DFT results

At the MACE-MPA-0 (machine-learned potential) level, VMo2CrN4 (space group #187) shows a lowest Γ-point phonon frequency excluding acoustic modes (imaginary reported as negative) of 105.6 cm^-1.

At the DFT (PBEsol) level, CrPbO4 (space group Cmmm) (+0.5% biaxial strain in the (001) plane) shows a net magnetization of 0.33 μB/atom.

At the DFT (PBE) level, Au3Cu3Sn2 (space group #187) (+1% (0001) biaxial strain) (remark: doubtful) shows an energy difference ΔE with respect to the unstrained lattice of 0.502 meV/atom.

At the DFT (PBE) level, rock-salt magnesium monosulfide (space group #225) (+0.75% (111) biaxial strain) shows a reciprocal of the direction-averaged inverse hole effective mass of 0.499 m_0.

At the r2SCAN+rVV10 level, BeSO4 (space group F-43m) shows an electron effective mass m* of 0.69 m_0.

According to DFT (PBE), wurtzite Si0.5Ge0.5 (uniaxial strain ∥ [0001]: -2.4%) (remark: doubtful: the gap is so narrow that the bands may be crossed or inverted) has a calculated minimum direct band gap of 0.138 eV.

At the DFT (PBE) level, ordered SnSe0.5Te0.5 (space group #166) shows a Voigt–Reuss–Hill shear modulus of 28.46 GPa, a Hill Young's modulus EH of 70.44 GPa, an elastic constant C11 of 80.99 GPa, an elastic constant C12 of 21.37 GPa, an elastic constant C13 of 32.74 GPa and an elastic constant C33 of 66.78 GPa.

At the DFT (PBE) level, spinel CuFeCr4S8 (remark: not the ground state) shows a net magnetization of 1.07 μB/atom. As measured, Fe0.5Cu0.5Cr2S4 (alloy, cation-ordered spinel, F-43m) has a saturation moment per atom of 0.247 μB (298 K, room temperature, not low-temperature saturation, vibrating sample magnetometer).